{"compound": "SnPb2SiCl12", "space_group": "C2, No. 5", "method": "r2SCAN+D3(BJ)", "remark": "doubtful: it includes the strain energy of another functional's geometry", "ΔE_mix vs. P312 PbSiCl6 and P312 PbSnCl6 [meV atom⁻¹]": -0.101}